First-principles data

At the PET-OMat-S (machine-learned potential) level, BaCd<sub>5</sub> (P6/mmm) (remark: without LO-TO splitting) shows a highest zone-center phonon of 131 cm⁻¹. At the DFT-HSE06 level, ScHfMo<sub>4</sub> (F-43m) (remark: without LO-TO splitting) shows a highest zone-center phonon of 318 cm⁻¹. At the DFT-PBEsol level, La<sub>2</sub>MgCd (P4/mmm) (remark: without LO-TO splitting) shows a highest zone-center phonon of 198 cm⁻¹. At the SevenNet-0 (machine-learned potential) level, Ir2PdZn3 (Cmmm) (remark: without LO-TO splitting) shows a highest zone-center phonon of 204 cm⁻¹.